## BeClF [Cmc2_1, No. 36]
r²SCANh results
computed band gap: 8.25 eV

## NaPt [P6_3/mmc, No. 194]
DFT (r2SCAN) results
computed band gap: 0.00 eV

## K2Li2Ge [P-3m1, No. 164]
DFT (r2SCAN) results
net moment: 0.00 μB per atom

## ZrIr2 [Fd-3m, No. 227]
DFT (PBE) results
density: 15.45 g/cm³
energy above competing phases: 95 meV/atom
cohesive energy: 7.65 eV/atom
states at Fermi level: 0.98 per eV per atom